Calculated properties

compound  space group  case  theory  remark  result
a 4-layer stack of GaSe in AbbA BccB AbbA BccB stacking  -  sites lettered from the bottom, anions in capitals  rev-vdW-DF2 with spin-orbit coupling  not checked against measurements  calculated bandgap 1.0 eV
*N(CH3)3 → *CH3N(CH2)CH3 + *H on the Al/Ni-terminated NiAl(110) facet  -  -  harmonic transition-state theory on r²SCAN+rVV10//rev-vdW-DF2  the same calculation in rev-vdW-DF2 missed its lab check on barriers  log10(k_f/s⁻¹) at 200 °C 0.9; log10(k_f/s⁻¹) at 300 °C 2.9; log10(k_f/s⁻¹) at 400 °C 4.4; 300 °C reverse rate constant per site at unit coverages, log10(k/s⁻¹) 4.8; log10 of the reactive sticking probability at 300 °C -4.9
elementary step Ta(CH3)3* + * → Ta(CH3)2* + CH3* on Si-terminated TaSi2(10-12)  -  -  harmonic transition-state theory on rev-vdW-DF2  this method missed its lab check on barriers; the surface itself rearranges  log10(k_f/s⁻¹) at 200 °C 9.2; log10(k_f/s⁻¹) at 300 °C 10.0; log10(k_f/s⁻¹) at 400 °C 10.6
Q³ α-cristobalite SiO2(101) surface (4.9 SiOH nm⁻²)  -  band of the Mo-N stretch of NH2 bonded to Mo (mixed with the wag of NH2 bonded to Mo; one mode per cell) at the reacting site after the step O-MoCl4* + NH3 → O-MoCl3(NH2)* + HCl (earlier: MoCl5 binds at O-H and loses Cl as HCl), simulation cell of 1.6 nm²  rev-vdW-DF2  not checked against measurements; the product may have lower forms  I_IR per cell (E ⊥ surface) 17 km/mol
CH3NCCH2 adsorbed on Ru/Si-terminated CsCl-type RuSi(110)  -  -  optB88-vdW//rev-vdW-DF2  the same calculation in rev-vdW-DF2 missed its lab check  chemisorption or physisorption energy (negative if bound) -1.80 eV; ΔE_form with CH4, NH3 and H2 gases as the energy reference 3.22 eV
amorphous HfO2 with 6.7 OH per nm²  -  reaction O-H* + Hf(NMe2)4 → O-Hf(NMe2)3* + HNMe2 (Hf(NMe2)4 = tetrakis(dimethylamido)hafnium) at a full inhibitor layer of ethanethiol (bound by EtSH + OH* → C2H5S* + H2O; 3.3 per nm²), 1.19 nm² cell, gas at 10 Pa  transition-state theory on HSE06-D3(BJ)//r²SCAN+rVV10  not checked against measurements; from a constrained structure, not a true saddle; one patch of a glass that a learned potential made; with estimated vibrations  Arrhenius activation energy of the surface reaction starting from the adsorbed state at 250 °C 0.99 eV; common logarithm of the forward reaction rate coefficient (per second, from the adsorbed state) at 250 °C 6.0; log10 k_r (reverse reaction, k_r in s⁻¹) at 250 °C 6.0; log10 of the reaction probability at 250 °C -11.7
clean Si(001)-(2×1) surface with Ge as the topmost atomic layer  -  reaction Al (second layer) + Ge (top layer) → Al (top layer) + Ge (second layer) (direct exchange between the top two layers; the two bonded atoms swap places directly, with no adatom or vacancy to help), surface supercell of 2.36 nm²  transition-state theory on RPBE//r²SCAN+rVV10  not checked against measurements  log10 of the rate coefficient in s⁻¹ for the barrier crossing out of an intermediate at 400 °C 6.8; log10 of the rate coefficient in s⁻¹ for the barrier crossing out of an intermediate at 600 °C 8.4; log10 of the rate coefficient in s⁻¹ for the barrier crossing out of an intermediate at 800 °C 9.4; log10 of the rate coefficient in s⁻¹ for the barrier crossing out of an intermediate at 1000 °C 10.1
Mg-substituted wurtzite ZnO (66.7% cation-site substitution)  -  biaxially strained (-2%) (0001) film, single Mg32Zn16O48 SQS, coherent polarization reversal through the layered hexagonal phase  r²SCAN  -  half the switched polarization along c 87.6 μC/cm²
atomic O adsorbed on Mo(110) precovered with 1.1 PhEt per nm²  -  1.75 nm² cell, PhEt: ethylbenzene  rev-vdW-DF2  -  nearest surface Mo distance from adsorbate O 2.05 Å
titanium mononitride  Fm-3m  step along [011] on the (100) surface, unreconstructed monolayer-high step on vicinal (3 -1 1) with 4.5 Å wide terraces, second most favorable edge termination in PBEsol at the midpoint of the chemical potential range, 3-fold Ti as its least coordinated atom, N-deficient by 0.5 atoms per step repeat compared with bulk plus terraces  LDA on rescaled PBEsol geometries  the same calculation in r2SCAN+rVV10 missed its lab check  step-edge formation energy per repeat (Δμ at the centre of the window between the elemental limits) 1556 meV; formation energy per unit length of step edge (chemical potentials centered between the pure-element bounds) 526.3 meV/Å; step formation energy per period in the Ti-rich limit (μ_Ti of pure Ti) 467 meV; step formation energy per period in the N-rich limit (μ_N of pure N) 2645 meV
4H-SiC(000-1) surface with each topmost C atom terminated by one H atom  -  etch step (*Si)3CH + HCl(g) → (*Si)2CH2 + *SiCl (HCl breaking the C-Si back bond), in-plane cell area of 0.98 nm²  HSE06-D3(BJ)//r²SCAN+rVV10 with a ωB97M-V cluster correction  not checked against measurements; on the hexagonally stacked one of this polytype's two terraces  E_ads of the reactant (negative if bound) -0.18 eV
gas-phase reaction Zr(OMe)3(OEt) → Zr(OH)(OMe)3 + C2H4  -  -  PBE0-D3(BJ)  not checked against measurements  enthalpy change of the reaction at 298 K 76.4 kJ mol⁻¹; entropy change of the reaction at 298 K and 1 bar 169 J/(mol K)
amorphous InZnO_x (In/Zn = 1/1)  -  H atom (neighbours Zn at 1.74 Å (which has 4 O), Zn at 1.76 Å (4 O); nearest O at 2.30 and 2.36 Å) with the most spin in its sphere at interstitial H (charge 0; as H on metal; nearest metals Zn at 1.7 Å, Zn at 1.8 Å, In at 3.0 Å, In at 3.1 Å and Zn at 3.2 Å)  HSE06 on r²SCAN geometries  a learned potential made the glass; the structure isn't a minimum in HSE06; this form is never the stable one in HSE06  spin-up minus spin-down s-electron count in the atomic PAW sphere 0.210 electrons
dissociation of adsorbed CHCHCCHCHC into adsorbed CCHCHCCHC and H on Ni(111)  -  -  optB88-vdW//rev-vdW-DF2  the same calculation in rev-vdW-DF2 missed its lab check  E_TS − E_IS, with the adsorbed reactant as initial state 0.63 eV
amorphous multicomponent oxide with In, Ga and Zn cations in a mole ratio of 1:3:6  -  12 O atoms (those within 4 Å of the defect) at an O vacancy holding one H (charge +1; as H on metal; the missing O was bonded to 1 In, 1 Ga and 2 Zn; nearest metals Ga at 1.9 Å, Zn at 2.0 Å, Zn at 2.4 Å, In at 2.8 Å and Zn at 3.6 Å)  r²SCAN  not checked against measurements; a learned potential made the glass; without the cell's charged background, about 0.2 eV higher per unit of positive charge  mean O 1s ΔBE (initial state, same atoms, defective minus defect-free) 0.18 eV
the reaction CH3NHC* → CH3NC* + H* on Ru(0001)  -  -  optB88-vdW//rev-vdW-DF2  the same calculation in rev-vdW-DF2 missed its lab check  E_TS − E_IS, with the adsorbed reactant as initial state 1.19 eV
gaseous GeMe3(hmds)  -  hmds: bis(trimethylsilyl)amido  PBE0-D3(BJ)  -  total dipole moment 0.72 D; HOMO eigenvalue -6.62 eV; calculated ε_LUMO − ε_HOMO 6.29 eV; zero-point vibrational energy 893.6 kJ mol⁻¹; standard molar entropy at 298 K 657 J/(mol K); harmonic vibrational frequency of the most intense IR band 961 cm-1
Ca2Hg  Pnma  r2SCAN-relaxed structure, b < a < c  LAK + Boltzmann transport with a constant mean free path  the same calculation in r2SCAN missed its lab check; so anisotropic that a polycrystal's value can lie far from the mean  ordinary Hall effect (OHE) coefficient in a weak a-axis magnetic field at 295 K (negative for electrons) -7.07 ×10⁻¹⁰ m³/C; ordinary low-field Hall coefficient R_H for B ∥ b at 295 K (negative for electrons) -8.57 ×10⁻¹⁰ m³/C; 295 K low-field ordinary Hall coefficient (B along c, electrons negative, holes positive) -6.54 ×10⁻¹⁰ m³/C; directionally averaged low-field Hall coefficient R_0 at T = 295 K -7.39 ×10⁻¹⁰ m³/C
RhH(PF3)4* fragmentation step giving RhH(PF3)3* + PF3* on an Rh(111) slab  -  -  harmonic transition-state theory on optB88-vdW//rev-vdW-DF2  the same calculation in rev-vdW-DF2 missed its lab check on barriers; no saddle was found on the path  300 °C reverse rate constant per site at unit coverages, log10(k/s⁻¹) -9.9; log10 of the reactive sticking probability at 300 °C 0.0
Si28B24N54C8H10 model of amorphous SiBCN with 8 at.% hydrogen  -  reaction Si-N + HF → Si-F + H-N of one molecule with one Si-N bond, mean value for 2 representative bonds  PBE0-D3(BJ) on r²SCAN+rVV10 geometries  barely checked against measurements; the glass is a bond-switching model; this glass's gap and easiest reactions may be those of defects; probably about 0.2 eV too low, to judge by coupled cluster on molecules; many such bonds gave no path; the molecule may have easier ways to react; at some sites the attacked bond doesn't fully break  E(TS) − E(free molecule) − E(empty glass) 0.93 eV; reaction barrier measured from the molecule's most stable state beside the bond 1.04 eV
amorphous multicomponent oxide with In, Ga and Zn cations in a mole ratio of 5:1:6  -  In atom (bonded to 5 O and 1 H; to 6 O without the defect; 1.93 Å from the defect) at an O vacancy holding one H (charge +1; as H on metal; the missing O was bonded to 1 In and 3 Zn; nearest metals Zn at 1.8 Å, In at 2.1 Å, Zn at 2.4 Å, Zn at 2.4 Å and In at 3.6 Å)  r²SCAN  such values missed their lab check, which had only other elements; a learned potential made the glass  ¹¹⁵In quadrupole coupling C_Q (eQV_zz/h) 79 MHz; EFG asymmetry parameter η 0.67
polar orthorhombic (Pca21) HfO2 with Ta on 6.25% of the cation sites and N on 3.12% of the anion sites  -  stress-free, one quasi-random Hf30Ta2O62N2 cell  PBEsol  not checked against measurements  a lattice parameter 5.225 Å; b-axis length 5.008 Å; unit-cell parameter c 5.040 Å
amorphous InGaZnO4  -  Ga atom (bonded to 4 O; 3.19 Å from the defect) at an O vacancy holding one H (charge -1; as H on metal; the missing O was bonded to 3 In and 1 Zn; nearest metals Zn at 1.6 Å, In at 1.9 Å, In at 2.4 Å, In at 2.4 Å and Ga at 3.5 Å)  r²SCAN  not checked against measurements; a learned potential made the glass; metals trap two of the electrons, and in HSE06 such forms are almost never as stable as charge +1; without the cell's charged background, about 0.2 eV higher per unit of positive charge; with the core hole its sign may differ  Ga 1s binding energy shift in the initial-state approximation, relative to the Ga mean in the pristine film 0.00 eV; initial-state Ga 1s core-level binding energy shift relative to the same atom in the defect-free structure 0.06 eV
isolated neutral Ag–Ta atom pair  -  lowest potential curve found, separated-atom asymptote set to zero  scalar-relativistic LDA  not checked against measurements; lacks spin-orbit coupling, which matters here  two-body interaction energy at 1.1 Å separation 148.7 eV; two-body interaction energy at 1.2 Å separation 93.27 eV; two-body interaction energy at 1.3 Å separation 58.52 eV; two-body interaction energy at 1.4 Å separation 36.59 eV; two-body interaction energy at 1.5 Å separation 22.65 eV; two-body interaction energy at 1.6 Å separation 13.72 eV
gaseous W(CO)4(CNMe)⁻  -  doublet, anion of: tetracarbonyl(methyl isocyanide)tungsten  ωB97X-D3(BJ)  -  Hirshfeld atomic charge of W -0.03 e; min. signed Hirshfeld charge on one CO ligand -0.24 e; most positive Hirshfeld charge on a single CO ligand -0.17 e; Hirshfeld charge on the methyl isocyanide ligand -0.18 e; Hirshfeld spin density on W 0.33; min. Hirshfeld spin on one CO ligand -0.07
diamond cubic silicon  Fd-3m  Os interstitial, ground-state structure at each charge state q  HSE06  -  P_min (q = +1, E_F at VBM), lowest principal value of the elastic dipole tensor P_ij (P > 0 for expansion) 0.2 eV; middle eigenvalue of the elastic dipole tensor, charge state +1, E_F at the valence band maximum (positive for lattice expansion) 0.2 eV; P_1 in the +1 charge state for E_F = E_v (elastic dipole principal values ordered P_1 ≥ P_2 ≥ P_3, positive for dilatation of the crystal) 3.0 eV
decomposition of surface-bound H2 to 2 surface-bound hydrogen atoms on the W(110) facet  -  -  harmonic transition-state theory on rev-vdW-DF2  this method missed its lab check on barriers  log10(k_f/s⁻¹) at 200 °C 13.0; log10(k_f/s⁻¹) at 300 °C 13.1; log10(k_f/s⁻¹) at 400 °C 13.1; 300 °C reverse rate constant per site at unit coverages, log10(k/s⁻¹) 4.6; log10 of the reactive sticking probability at 300 °C 0.0
gas-phase dissociation WF5(NEtMe)⁻ → WF4(NEtMe)⁻ + F  -  -  ωB97M-V//ωB97X-D3(BJ)  not checked against measurements  ΔE of dissociation at 0 K 5.54 eV
gas-phase dissociative electron attachment e⁻ + La(OMe) → La⁻ + OCH3  -  -  r²SCAN-D4//ωB97X-D3(BJ)  not checked against measurements; an atom's spin-orbit lowering may be too small  thermochemical onset at 0 K 4.25 eV
gaseous InCl2(NEtMe)  -  name: dichloro(ethylmethylamido)indium  ωB97M-V//ωB97X-D3(BJ)  -  nitrogen 2p content of the orbital vacated by vertical electron removal 71 %; hydrogen 1s content of the orbital vacated by vertical electron removal 18 %; r_rms of the orbital vacated on vertical ionisation 1.6 Å
reaction ZrCl(NH2)(g) + e⁻ → ZrCl⁺(g) + NH2⁻(g) + e⁻  -  -  PBE0-D3(BJ)//ωB97X-D3(BJ)  not checked against measurements; a ground state's spin is unsure  thermochemical onset at 0 K 10.43 eV
F in place of one Si atom 0.3 Å below the Ni/Si-terminated NiSi(111) surface  -  axes b < a < c, F relaxes off the site  RPBE on rescaled rev-vdW-DF2 geometries  the same calculation in rev-vdW-DF2 missed its lab check on pure metals; metastable, as the impurity lies lower away from the site  energy to replace one silicon atom with fluorine, referred to gaseous HF less half a molecule of H2 and to solid silicon 1.00 eV; energy of the impurity at this site relative to the same kind of site 4.9 Å deep (negative means more stable here) -1.94 eV